## bare Mo(110), reaction BuPO3H2 → C4H10O3P* + H* (by C-H scission; BuPO3H2 = butylphosphonic acid), 1.12 nm² cell
r2SCAN+rVV10 results
Bader charge on the reacting C atom in the transition state: -0.97 e
Bader charge on the reacting H atom in the transition state: -0.15 e

## NClBr$_{2}$ → NBr$_{2}$ + Cl (gas phase)
ωB97M-V//ωB97X-D3(BJ) results
remark: not checked against measurements
bond dissociation energy D_0: 1.63 eV

## cubic metallic rhodium (Fm-3m), isolated 0.76 nm thick (100) slab, 4 atomic planes, ordered array of 6.9 F adatoms per nm² on the upper surface
RPBE on rescaled r2SCAN geometries results
remark: functionals differ widely on its moments
highest atom-resolved magnetic moment: 0.00 μB

## amorphous In-Zn oxide (In:Zn = 1:3), O atom (bonded to 4 Zn; 3.13 Å from the defect) at interstitial H (charge -1; as a hydroxyl; nearest metals Zn at 2.3 Å, Zn at 2.4 Å, Zn at 2.5 Å, Zn at 2.7 Å and Zn at 2.9 Å)
HSE06 on r2SCAN geometries results
remark: such values missed their lab check; a learned potential made the glass; it may ionize in a larger cell; metals trap two of the electrons, and in HSE06 such forms are almost never as stable as charge +1; includes a lasting rearrangement of the glass
C_Q(¹⁷O): 0.98 MHz

## isolated slab with 8 metal-atom layers built from bulk ferroelectric Pca21 ZrO$_{2}$ in the (110) orientation, c-axis polarization, 3 H$_{2}$O added to each side of the slab, in-plane cell area 37 Å²
PBEsol on r2SCAN+rVV10 geometries results
remark: the same calculation in r2SCAN+rVV10 missed its lab check
surface formation energy (mean of both faces, relative to the crystal and free H2O at 0 K): -0.41 J/m^2
reaction energy per H$_{2}$O taken up by the bare film (negative if exothermic): -1.496 eV

## gaseous B(CH2)(CH3)2
ωB97X-D3(BJ) results
electric dipole moment: 0.38 D

## freestanding (101)-oriented rutile GeO$_{2}$ (P42/mnm) film 6 cation layers thick, 2×1 slab, coverage of 2 HCl per 46 Å² on each face
r2SCAN+rVV10 results
remark: not checked against measurements
surface formation energy (mean of both faces, relative to the crystal and free HCl at 0 K): 0.86 J/m^2
0 K formation energy E$_{f}$ relative to bulk rutile (P42/mnm) and HCl(g): 208.3 meV per cation
reaction energy per HCl taken up by the bare film (negative if exothermic): -1.735 eV

## rutile cell of 8 TiO$_{2}$ formula units in which tin replaces 2 of the titanium atoms, single quasi-random supercell, zero stress
HSE06 on r2SCAN+rVV10 geometries results
remark: not checked against measurements
energy above the phase-separated mixture of 0.75 rutile TiO$_{2}$ and 0.25 rutile SnO$_{2}$: 69.7 meV per formula unit